Crystal, Symmetry, System, Functional, Density of states within about 0.2 eV of the Fermi energy [states/eV per atom]
Cd4SSe2Te, #123, -, OFR2, 0.139
MoPd3Si5, P3m1, on the lattice of MoNi3Si5, OFR2, 0.410